DFT results

scheelite-type ZrSiO₄, (001) slab, 8.0 Å slab | PBE | conduction band minimum below the vacuum level: 3.37 eV
W₂Mo₂S₅Se₃ (Cm), two-dimensional (2D) nanosheet, 1 ML | r²SCAN+D3(BJ) (remark: doubtful) | conduction band minimum below the vacuum level: 3.90 eV